Relaxed structures from a DFT study of these cases:
- W on Ga's site with added H near the interface of amorphous Al2O3 on β-Ga2O3(-201)
- W on Ga's site near the interface of amorphous Al2O3 on β-Ga2O3(-201)

They can include metastable forms and reference structures, such as a clean host or a free molecule. Learned potentials proposed many of the starting structures, and made any amorphous part.

A periodic cell (Al48Ga59HO162W, charge +1, net moment 3 μB), relaxed in r2SCAN:
271
Lattice="10.5862 0 0 0.3246 10.5813 0 0 0 25.3893" pbc="T T T"
Al 0.465 9.913 0.044
Ga 3.688 6.649 0.23
Ga 5.98 8.673 0.154
Ga 7.827 0.136 0.442
Ga 9.884 2.234 0.374
Ga 1.698 4.221 0.474
O 3.39 4.847 0.814
O 5.46 6.929 0.786
O 7.618 9.063 1.045
O 0.991 2.651 1.091
O 0.413 5.508 1.07
O 4.771 9.948 1.107
O 9.593 0.456 1.189
O 3.888 1.904 1.247
O 6.209 4.015 1.165
O 8.406 6.13 1.151
O 6.659 1.431 1.267
O 2.615 7.691 1.273
O 10.499 8.48 1.301
O 1.856 10.419 1.309
O 8.807 3.38 1.394
Ga 6.467 5.872 2.025
Ga 4.352 3.755 2.089
Ga 2.092 1.589 2.238
Ga 1.052 7.178 2.242
Ga 8.707 8.008 2.189
Ga 3.22 9.266 2.172
Ga 5.075 0.786 2.434
Ga 7.278 2.892 2.491
Ga 9.389 4.942 2.471
Ga 10.856 10.102 2.636
O 2.771 3.208 3.149
O 4.95 5.299 3.125
O 9.908 6.708 3.25
O 7.135 7.345 3.15
O 3.328 0.375 3.296
O 5.516 2.517 3.333
O 7.678 4.631 3.35
O 2.089 6.022 3.41
O 4.305 8.176 3.401
O 1.507 8.822 3.396
O 0.642 1.066 3.485
O 10.535 3.919 3.547
O 9.275 9.432 3.453
O 6.473 10.241 3.498
O 8.342 1.754 3.586
Ga 3.797 6.488 3.95
Ga 6.002 8.521 4.008
Ga 7.81 0.089 4.144
Ga 10.024 2.259 4.135
Ga 1.67 4.354 4.06
Ga 9.768 6.881 5.123
Ga 3.214 0.518 5.154
Ga 5.4 2.643 5.191
Ga 7.578 4.765 5.2
Ga 1.402 8.948 5.237
O 4.919 0.953 5.702
O 7.098 3.076 5.742
O 9.284 5.201 5.708
O 0.867 7.273 5.72
O 3.089 9.427 5.732
O 3.684 6.603 5.848
O 2.081 1.729 5.927
O 4.245 3.843 5.912
O 1.511 4.488 5.917
O 6.425 5.96 5.924
O 8.614 8.055 5.921
O 5.879 8.702 5.883
O 7.706 0.257 5.981
O 9.889 2.389 5.978
O 10.812 10.163 5.962
Ga 0.525 1.144 6.95
Ga 2.706 3.25 6.947
Ga 4.875 5.378 6.919
Ga 1.918 6.23 6.936
Ga 7.07 7.483 6.942
Ga 4.122 8.347 6.923
Ga 8.131 2.02 6.999
Ga 10.312 4.142 6.965
Ga 9.242 9.587 6.959
Ga 6.276 10.477 6.955
O 3.14 5.015 7.948
O 2.539 7.787 7.92
O 9.343 0.773 7.984
O 6.578 1.432 7.997
O 0.945 2.902 7.965
O 8.762 3.56 8
O 0.366 5.655 7.979
O 5.299 7.114 7.955
O 7.473 9.223 7.97
O 4.739 9.891 7.95
O 1.574 0.09 8.166
O 3.752 2.19 8.181
O 5.912 4.319 8.198
O 8.104 6.415 8.192
O 10.27 8.517 8.178
Ga 3.271 0.502 8.739
Ga 1.38 8.992 8.674
Ga 5.434 2.637 8.764
Ga 7.605 4.75 8.775
Ga 9.798 6.842 8.769
Ga 9.224 0.908 9.837
Ga 0.82 3.035 9.816
Ga 3.03 5.128 9.806
Ga 5.213 7.252 9.819
Ga 7.353 9.363 9.829
O 0.329 1.364 10.396
O 2.517 3.462 10.378
O 4.701 5.592 10.44
O 6.897 7.68 10.408
O 9.046 9.809 10.385
O 1.841 6.325 10.514
O 4.047 8.506 10.485
O 1.251 9.152 10.527
O 3.146 0.655 10.593
O 8.079 2.094 10.646
O 5.335 2.756 10.63
O 10.249 4.212 10.621
O 7.521 4.862 10.644
O 9.683 6.977 10.635
O 6.203 10.557 10.616
Ga 2.458 7.933 11.395
Ga 1.369 0.297 11.615
Ga 6.513 1.5 11.634
Ga 3.55 2.358 11.588
Ga 5.799 4.514 11.642
Ga 0.323 5.732 11.625
Ga 10.074 8.764 11.626
Ga 4.651 9.964 11.639
Ga 8.714 3.636 11.658
Ga 7.954 6.636 11.685
O 0.764 7.522 12.519
O 2.01 1.823 12.635
O 4.161 3.922 12.58
O 2.871 9.66 12.612
O 10.719 10.279 12.611
O 4.737 1.136 12.697
O 6.948 3.266 12.72
O 6.419 6.047 12.673
O 3.467 7.077 12.733
O 8.57 8.176 12.676
O 7.542 0.428 12.848
O 9.161 5.405 12.764
O 9.743 2.576 12.885
O 1.326 4.727 12.879
O 5.697 8.873 12.851
Ga 0.869 3.046 13.343
Ga 9.241 0.883 13.363
H 1.11 7.691 13.431
Ga 7.375 9.332 13.418
W 3.269 5.343 13.482
Ga 5.205 7.204 13.493
Al 2.667 9.609 14.406
Al 4.629 1.105 14.492
Al 6.87 3.311 14.509
Al 9.104 5.495 14.571
O 1.979 8.082 14.878
O 6.255 1.697 14.955
O 4.345 10.066 14.952
O 8.512 3.857 15.057
O 1.236 0.21 15.152
O 9.058 0.978 15.211
O 0.85 3.003 15.248
O 5.645 4.424 15.24
O 2.834 4.922 15.292
O 10.725 5.83 15.283
O 7.952 6.637 15.339
O 7.236 9.473 15.281
O 3.527 2.237 15.351
O 5.314 7.37 15.387
Al 0.617 7.477 15.736
O 9.93 8.708 15.705
Al 6.365 6 15.896
Al 1.869 1.641 15.972
Al 7.212 0.664 16.143
Al 4.078 3.791 16.123
Al 9.474 2.688 16.236
Al 1.21 4.579 16.22
Al 5.452 9.056 16.206
Al 10.458 10.388 16.27
Al 8.294 8.307 16.451
O 5.558 0.179 17.023
O 7.837 2.289 17.029
O 10.606 1.456 17.115
O 10.336 4.06 17.218
O 8.625 10.276 17.308
O 6.757 5.227 17.434
O 1.245 7.147 17.391
O 6.677 8.152 17.409
O 3.911 9.138 17.403
O 2.534 4.119 17.451
O 2.558 1.154 17.594
O 1.039 9.695 17.569
O 4.993 3.445 17.709
O 9.106 7.111 17.735
Al 2.323 8.523 17.822
Al 4.059 0.254 17.945
Al 6.869 3.366 18.107
Al 0.994 0.682 18.38
Al 8.016 5.879 18.411
Al 3.71 4.103 18.744
Al 10.57 7.329 18.715
Al 7.773 0.529 18.883
Al 10.123 4.06 18.947
O 8.365 4.224 19.011
O 6.59 1.887 19.196
Al 6.623 8.291 19.173
O 10.655 5.713 19.571
O 2.304 8.07 19.576
O 4.345 0.461 19.699
O 4.127 5.549 19.681
O 0.45 2.839 19.847
O 7.426 6.794 19.783
O 4.96 8.342 19.794
O 7.556 9.627 19.778
O 9.159 0.69 19.907
O 10.324 8.567 19.931
O 1.174 0.211 20.008
O 3.449 2.937 20.041
Al 3.686 7.175 20.192
Al 5.187 2.066 20.319
Al 4.413 9.732 20.839
Al 1.908 3.055 20.86
Al 1.24 9.149 20.888
Al 9.049 9.603 20.925
Al 10.511 1.268 20.974
O 5.805 3.703 20.985
Al 0.306 5.804 21.334
Al 5.021 5.264 21.383
Al 7.963 6.48 21.45
O 1.636 4.646 21.69
O 9.226 5.222 21.847
O 2.912 9.426 21.802
O 4.087 6.83 21.857
O 8.655 8.016 21.945
O 10.591 10.213 21.941
O 5.387 1.457 22.002
O 1.538 1.823 22
O 0.944 7.324 21.956
O 6.393 6.21 22.131
O 5.537 9.311 22.127
O 9.479 2.196 22.256
O 8.145 10.548 22.339
Al 6.162 0.059 22.782
Al 5.603 3.111 22.799
O 4.27 4.367 22.78
Al 8.882 3.721 22.926
Al 5.488 7.632 22.876
Al 2.637 4.74 23.197
Al 9.244 0.645 23.268
O 7.188 3.69 23.509
Al 3.114 9.407 23.596
Al 1.738 1.708 23.724
Al 1 7.367 23.712
Al 8.636 8.273 23.706
O 6.929 7.951 24.012
O 3.064 0.527 24.123
O 2.055 3.396 24.177
O 2.198 6.133 24.203
O 9.89 7.022 24.217
O 4.271 8.15 24.213
O 1.525 8.946 24.256
O 0.233 1.009 24.374
O 5.281 2.399 24.433
O 9.765 4.142 24.407
O 9.416 9.711 24.418
O 6.217 10.485 24.53
O 8.266 1.653 24.683
Al 4.501 0.954 25.175
Al 6.829 2.869 25.176
Al 9.605 5.649 25.296

A periodic cell (Al48Ga59HO162W, charge +2), relaxed in r2SCAN:
271
Lattice="10.5862 0 0 0.3246 10.5813 0 0 0 25.3893" pbc="T T T"
Al 0.454 9.905 0.041
Ga 3.684 6.643 0.227
Ga 5.975 8.667 0.153
Ga 7.82 0.128 0.44
Ga 9.88 2.223 0.372
Ga 1.693 4.213 0.472
O 3.385 4.842 0.809
O 5.456 6.924 0.784
O 7.61 9.057 1.047
O 0.989 2.643 1.09
O 0.406 5.5 1.066
O 4.766 9.943 1.107
O 9.586 0.448 1.187
O 3.886 1.899 1.249
O 6.21 4.007 1.162
O 8.402 6.125 1.151
O 6.657 1.425 1.268
O 2.614 7.685 1.273
O 10.496 8.473 1.298
O 1.851 10.414 1.31
O 8.815 3.372 1.397
Ga 6.47 5.868 2.018
Ga 4.352 3.751 2.085
Ga 2.093 1.585 2.237
Ga 1.052 7.173 2.237
Ga 8.707 8.003 2.186
Ga 3.218 9.261 2.168
Ga 5.079 0.782 2.429
Ga 7.283 2.887 2.486
Ga 9.397 4.935 2.464
Ga 10.859 10.099 2.634
O 4.954 5.294 3.123
O 2.775 3.203 3.153
O 9.915 6.701 3.249
O 7.139 7.338 3.152
O 3.333 0.371 3.297
O 5.523 2.511 3.335
O 7.686 4.624 3.349
O 2.09 6.021 3.415
O 4.305 8.176 3.405
O 1.511 8.818 3.396
O 0.647 1.061 3.489
O 9.28 9.426 3.453
O 6.473 10.242 3.506
O 8.344 1.754 3.595
O 10.538 3.92 3.556
Ga 3.802 6.484 3.942
Ga 6.007 8.518 3.999
Ga 7.816 0.085 4.14
Ga 10.029 2.256 4.134
Ga 1.675 4.351 4.057
Ga 3.232 0.512 5.149
Ga 9.789 6.872 5.118
Ga 5.423 2.634 5.187
Ga 7.598 4.758 5.194
Ga 1.42 8.943 5.235
O 4.931 0.951 5.722
O 9.299 5.199 5.723
O 0.882 7.271 5.732
O 3.103 9.426 5.743
O 7.114 3.076 5.759
O 3.702 6.597 5.849
O 2.104 1.717 5.944
O 4.271 3.83 5.927
O 1.529 4.483 5.922
O 6.449 5.951 5.93
O 8.641 8.048 5.927
O 5.896 8.696 5.884
O 7.726 0.251 5.983
O 9.913 2.387 5.985
O 10.832 10.159 5.964
Ga 0.545 1.133 6.948
Ga 2.726 3.247 6.943
Ga 4.896 5.374 6.911
Ga 1.938 6.228 6.938
Ga 7.094 7.479 6.931
Ga 4.142 8.337 6.915
Ga 8.158 2.014 6.995
Ga 10.338 4.139 6.965
Ga 9.269 9.579 6.953
Ga 6.301 10.465 6.95
O 2.569 7.779 7.931
O 9.369 0.772 7.987
O 6.609 1.419 8.008
O 0.977 2.903 7.98
O 8.797 3.549 8.021
O 3.162 5.01 7.951
O 0.388 5.649 7.994
O 5.321 7.106 7.957
O 7.498 9.216 7.969
O 4.77 9.871 7.967
O 1.583 0.081 8.182
O 3.763 2.194 8.206
O 5.937 4.322 8.212
O 8.122 6.425 8.201
O 10.295 8.526 8.196
Ga 3.288 0.491 8.707
Ga 5.46 2.631 8.739
Ga 1.412 8.975 8.7
Ga 7.638 4.752 8.755
Ga 9.82 6.849 8.762
Ga 9.262 0.918 9.831
Ga 0.875 3.035 9.823
Ga 3.057 5.141 9.798
Ga 5.247 7.239 9.809
Ga 7.387 9.362 9.819
O 0.364 1.372 10.409
O 2.568 3.478 10.423
O 4.735 5.573 10.439
O 6.92 7.684 10.421
O 9.069 9.828 10.396
O 1.871 6.347 10.492
O 3.172 0.619 10.579
O 5.372 2.753 10.621
O 7.584 4.878 10.642
O 9.705 6.991 10.639
O 4.084 8.442 10.565
O 1.29 9.138 10.557
O 6.242 10.557 10.621
O 8.142 2.108 10.681
O 10.349 4.214 10.7
Ga 3.602 2.293 11.527
Ga 2.497 7.887 11.476
Ga 1.391 0.277 11.61
Ga 6.563 1.497 11.626
Ga 5.881 4.518 11.566
Ga 0.368 5.799 11.606
Ga 10.099 8.786 11.628
Ga 4.684 9.956 11.623
Ga 8.777 3.656 11.68
Ga 7.97 6.654 11.698
O 0.78 7.541 12.542
O 2.056 1.846 12.614
O 4.278 3.842 12.633
O 2.893 9.619 12.625
O 10.739 10.306 12.619
O 4.754 1.131 12.685
O 6.974 3.292 12.708
O 6.385 6.052 12.676
O 8.585 8.193 12.678
O 9.192 5.42 12.78
O 3.438 6.83 12.799
O 5.705 8.893 12.849
O 7.571 0.458 12.874
O 9.823 2.639 12.934
O 1.518 4.854 12.873
Ga 0.969 3.12 13.332
Ga 9.282 0.934 13.367
Ga 5.142 7.232 13.411
Ga 7.391 9.35 13.417
H 1.134 7.689 13.459
W 3.347 5.023 13.634
Al 2.643 9.641 14.414
Al 4.605 1.139 14.479
Al 6.816 3.361 14.485
Al 9.077 5.517 14.582
O 1.951 8.124 14.89
O 4.318 10.11 14.948
O 6.214 1.757 14.969
O 1.212 0.262 15.124
O 8.444 3.892 15.076
O 5.49 4.512 15.137
O 9.042 1.018 15.213
O 0.899 3.094 15.237
O 3.501 2.301 15.327
O 10.709 5.84 15.285
O 7.92 6.674 15.311
O 5.248 7.384 15.296
O 7.202 9.5 15.27
O 2.871 5.043 15.406
Al 0.588 7.501 15.73
O 9.904 8.732 15.686
Al 6.326 6.069 15.872
Al 1.829 1.68 15.979
Al 7.173 0.683 16.141
Al 9.414 2.7 16.246
Al 4.049 3.775 16.223
Al 5.412 9.072 16.17
Al 10.449 10.409 16.248
Al 1.16 4.62 16.289
Al 8.271 8.351 16.454
O 5.53 0.185 17.013
O 7.807 2.283 17.046
O 10.613 1.488 17.087
O 10.287 4.067 17.231
O 8.591 10.271 17.291
O 6.737 5.212 17.359
O 1.211 7.142 17.382
O 6.623 8.126 17.367
O 3.882 9.136 17.378
O 2.514 4.096 17.476
O 1.024 9.712 17.541
O 2.549 1.165 17.577
O 4.979 3.457 17.746
O 9.072 7.121 17.716
Al 2.294 8.523 17.815
Al 4.034 0.243 17.944
Al 6.853 3.354 18.139
Al 0.979 0.694 18.373
Al 7.97 5.883 18.371
Al 10.534 7.323 18.712
Al 3.681 4.102 18.793
Al 7.745 0.515 18.881
Al 10.075 4.06 18.971
O 8.314 4.234 19.001
O 6.564 1.871 19.201
Al 6.58 8.281 19.151
O 10.622 5.71 19.566
O 2.274 8.066 19.562
O 4.32 0.456 19.694
O 4.097 5.557 19.686
O 0.419 2.836 19.842
O 7.382 6.782 19.754
O 4.924 8.345 19.779
O 7.532 9.607 19.753
O 9.138 0.683 19.889
O 10.3 8.568 19.916
O 1.154 0.208 19.994
O 3.413 2.922 20.057
Al 3.652 7.181 20.203
Al 5.161 2.054 20.326
Al 4.393 9.732 20.84
Al 1.87 3.048 20.871
Al 1.216 9.143 20.885
Al 9.024 9.59 20.919
Al 10.484 1.255 20.971
O 5.773 3.7 20.968
Al 0.28 5.804 21.335
Al 5 5.265 21.387
Al 7.937 6.47 21.427
O 1.61 4.643 21.688
O 9.2 5.211 21.827
O 2.892 9.418 21.794
O 4.068 6.83 21.86
O 0.926 7.325 21.946
O 8.634 8.003 21.926
O 10.568 10.203 21.928
O 5.367 1.45 22.002
O 1.505 1.809 21.999
O 6.374 6.206 22.121
O 5.521 9.305 22.119
O 9.453 2.186 22.245
O 8.125 10.537 22.327
Al 6.145 0.051 22.782
Al 5.581 3.105 22.8
O 4.251 4.362 22.776
Al 8.861 3.712 22.922
Al 5.475 7.63 22.876
Al 2.617 4.735 23.195
Al 9.223 0.638 23.267
O 7.167 3.68 23.498
Al 3.1 9.4 23.594
Al 1.722 1.699 23.724
Al 0.987 7.363 23.706
Al 8.623 8.262 23.693
O 6.917 7.946 24.005
O 3.05 0.52 24.118
O 2.04 3.388 24.171
O 2.184 6.128 24.199
O 9.878 7.014 24.204
O 4.259 8.145 24.211
O 1.511 8.941 24.25
O 0.216 1.001 24.37
O 5.264 2.391 24.432
O 9.748 4.139 24.396
O 9.4 9.702 24.41
O 6.204 10.478 24.528
O 8.253 1.647 24.679
Al 4.486 0.945 25.173
Al 6.815 2.859 25.17
Al 9.596 5.643 25.289

A periodic cell (Al48Ga59HO162W, net moment 2 μB), relaxed in r2SCAN:
271
Lattice="10.5862 0 0 0.3246 10.5813 0 0 0 25.3893" pbc="T T T"
Al 0.463 9.933 0.027
Ga 5.971 8.679 0.128
Ga 3.681 6.655 0.216
Ga 9.879 2.253 0.345
Ga 7.829 0.142 0.416
Ga 1.692 4.233 0.445
O 3.381 4.853 0.822
O 5.45 6.937 0.785
O 7.607 9.074 1.036
O 0.984 2.669 1.085
O 0.401 5.513 1.071
O 4.766 9.949 1.101
O 9.592 0.467 1.179
O 3.882 1.908 1.234
O 6.206 4.017 1.156
O 8.389 6.13 1.157
O 6.652 1.431 1.261
O 2.61 7.69 1.278
O 10.49 8.489 1.304
O 1.851 10.426 1.308
O 8.81 3.385 1.403
Ga 6.458 5.878 2.018
Ga 4.343 3.757 2.082
Ga 2.081 1.596 2.224
Ga 1.041 7.182 2.239
Ga 8.694 8.018 2.179
Ga 3.215 9.271 2.161
Ga 5.07 0.788 2.415
Ga 7.27 2.894 2.477
Ga 9.381 4.944 2.474
Ga 10.845 10.107 2.624
O 4.941 5.303 3.127
O 2.766 3.204 3.158
O 7.124 7.353 3.151
O 3.318 0.38 3.29
O 5.504 2.522 3.327
O 9.895 6.712 3.251
O 7.665 4.634 3.351
O 2.075 6.025 3.417
O 4.29 8.182 3.407
O 1.492 8.827 3.398
O 0.633 1.07 3.482
O 9.263 9.439 3.45
O 6.457 10.248 3.5
O 8.328 1.76 3.587
O 10.524 3.924 3.558
Ga 3.785 6.492 3.948
Ga 5.989 8.527 4.007
Ga 7.796 0.095 4.141
Ga 10.012 2.259 4.134
Ga 1.662 4.353 4.061
Ga 3.189 0.524 5.146
Ga 9.746 6.886 5.122
Ga 5.372 2.652 5.184
Ga 7.554 4.771 5.199
Ga 1.379 8.955 5.238
O 4.893 0.96 5.701
O 7.07 3.083 5.739
O 9.262 5.207 5.71
O 0.844 7.279 5.725
O 3.065 9.433 5.738
O 2.058 1.723 5.944
O 4.217 3.847 5.924
O 1.49 4.49 5.922
O 6.402 5.966 5.93
O 3.661 6.609 5.852
O 8.596 8.06 5.928
O 5.858 8.708 5.886
O 7.685 0.261 5.979
O 9.868 2.388 5.978
O 10.789 10.167 5.969
Ga 4.847 5.387 6.93
Ga 1.894 6.235 6.939
Ga 7.047 7.491 6.95
Ga 4.096 8.352 6.928
Ga 0.499 1.141 6.968
Ga 8.107 2.022 6.992
Ga 2.677 3.254 6.963
Ga 10.289 4.144 6.965
Ga 9.223 9.59 6.97
Ga 6.252 10.482 6.952
O 2.516 7.785 7.937
O 9.314 0.776 7.989
O 6.549 1.44 7.989
O 0.913 2.903 7.971
O 8.733 3.564 7.99
O 3.104 5.029 7.967
O 0.347 5.658 7.988
O 5.269 7.123 7.963
O 7.454 9.234 7.969
O 4.716 9.893 7.957
O 1.543 0.075 8.19
O 3.727 2.189 8.184
O 5.884 4.325 8.197
O 8.086 6.417 8.188
O 10.256 8.518 8.193
Ga 3.242 0.503 8.743
Ga 1.363 8.977 8.724
Ga 5.408 2.643 8.765
Ga 7.579 4.753 8.771
Ga 9.775 6.843 8.78
Ga 9.183 0.914 9.846
Ga 0.767 3.058 9.829
Ga 2.961 5.161 9.832
Ga 5.159 7.267 9.833
Ga 7.331 9.376 9.832
O 0.295 1.369 10.383
O 2.475 3.474 10.358
O 6.859 7.692 10.375
O 9.023 9.812 10.394
O 4.641 5.608 10.45
O 3.982 8.492 10.532
O 3.115 0.653 10.597
O 8.028 2.107 10.629
O 5.303 2.769 10.624
O 10.197 4.251 10.6
O 7.478 4.867 10.629
O 1.798 6.354 10.619
O 9.65 6.994 10.643
O 1.21 9.129 10.585
O 6.168 10.569 10.605
Ga 2.396 7.953 11.528
Ga 1.323 0.317 11.627
Ga 6.47 1.52 11.639
Ga 3.504 2.365 11.579
Ga 8.67 3.656 11.646
Ga 4.631 9.968 11.631
Ga 5.754 4.524 11.65
Ga 0.248 5.766 11.685
Ga 7.909 6.652 11.664
Ga 10.049 8.753 11.663
O 1.969 1.833 12.619
O 4.098 3.915 12.553
O 6.38 6.086 12.604
O 2.849 9.675 12.628
O 10.684 10.299 12.615
O 4.721 1.17 12.697
O 6.915 3.298 12.743
O 8.507 8.188 12.656
O 7.497 0.436 12.831
O 9.698 2.575 12.824
O 1.271 4.683 12.841
O 9.112 5.411 12.757
O 0.635 7.552 12.762
O 5.654 8.867 12.836
O 3.382 7.097 12.856
Ga 9.191 0.902 13.348
Ga 0.805 3.021 13.385
Ga 7.327 9.342 13.416
W 3.16 5.302 13.478
Ga 5.173 7.186 13.503
H 4.716 5.634 14.061
Al 2.789 9.718 14.405
Al 4.662 1.197 14.502
Al 6.906 3.347 14.554
Al 9.135 5.486 14.581
Al 0.538 7.642 14.579
O 4.439 10.146 14.931
O 6.296 1.726 14.985
O 1.293 0.224 15.139
O 8.564 3.86 15.067
O 10.766 5.975 15.12
O 2.158 8.216 15.14
O 9.078 0.977 15.187
O 0.73 2.897 15.217
O 5.723 4.44 15.347
O 2.813 4.996 15.32
O 8.012 6.652 15.335
O 7.268 9.489 15.262
O 3.531 2.306 15.361
O 5.377 7.402 15.369
O 9.979 8.75 15.402
Al 1.848 1.695 15.998
Al 6.441 6.063 15.976
Al 7.302 0.663 16.119
Al 9.638 2.719 16.208
Al 4.087 3.843 16.18
Al 5.572 9.057 16.18
Al 10.494 10.348 16.173
Al 8.46 8.284 16.438
Al 1.315 5.149 16.494
Al 2.338 8.309 16.95
O 5.637 0.13 17.065
O 0.104 1.363 17.123
O 7.963 2.264 17.059
O 10.473 4.16 17.202
O 8.724 10.203 17.244
O 3.942 9.048 17.263
O 1.509 6.779 17.352
O 6.773 8.091 17.367
O 2.599 1.033 17.545
O 2.653 4.166 17.472
O 6.918 5.255 17.462
O 1.036 9.447 17.454
O 5.09 3.477 17.738
O 9.321 7.181 17.716
Al 4.086 0.138 17.92
Al 6.982 3.396 18.118
Al 1.073 0.419 18.289
Al 8.224 5.938 18.398
Al 0.336 7.42 18.7
Al 7.803 0.523 18.83
Al 3.805 4.108 18.774
Al 10.22 4.086 18.938
O 8.472 4.241 19.01
Al 6.635 8.266 19.134
O 6.646 1.897 19.189
O 10.711 5.734 19.562
O 2.101 7.893 19.638
O 4.369 0.44 19.668
O 4.177 5.561 19.684
O 7.495 6.807 19.749
O 4.926 8.336 19.723
O 7.55 9.629 19.727
O 9.159 0.676 19.892
O 0.471 2.857 19.871
O 10.301 8.575 19.934
O 1.176 0.159 19.959
O 3.487 2.927 20.041
Al 3.61 7.175 20.131
Al 5.223 2.056 20.282
Al 1.937 3.055 20.844
Al 4.417 9.712 20.803
Al 10.536 1.261 20.91
Al 1.234 9.094 20.859
Al 9.061 9.596 20.879
O 5.82 3.715 20.974
Al 0.333 5.814 21.312
Al 5.038 5.295 21.354
Al 7.994 6.492 21.418
O 1.666 4.649 21.683
O 9.248 5.233 21.848
O 4.093 6.858 21.817
O 2.919 9.419 21.775
O 8.651 8.029 21.943
O 10.606 10.231 21.93
O 5.4 1.467 21.981
O 1.57 1.805 21.97
O 0.909 7.317 22.009
O 6.413 6.233 22.094
O 5.548 9.312 22.092
O 9.5 2.203 22.239
O 8.149 10.549 22.322
Al 6.166 0.063 22.751
Al 5.613 3.128 22.766
O 4.297 4.403 22.777
Al 5.487 7.638 22.837
Al 8.897 3.727 22.9
Al 9.264 0.641 23.219
Al 2.656 4.752 23.18
O 7.199 3.698 23.494
Al 3.106 9.403 23.564
Al 1.742 1.709 23.692
Al 0.981 7.363 23.741
Al 8.629 8.283 23.691
O 6.92 7.956 24.003
O 3.06 0.523 24.108
O 2.068 3.397 24.158
O 2.197 6.125 24.221
O 9.869 7.032 24.247
O 4.271 8.154 24.197
O 1.527 8.946 24.265
O 0.239 1.02 24.365
O 5.277 2.412 24.411
O 9.762 4.134 24.412
O 9.414 9.722 24.408
O 6.208 10.493 24.507
O 8.262 1.666 24.678
Al 4.496 0.966 25.147
Al 6.825 2.878 25.149
Al 9.585 5.645 25.298
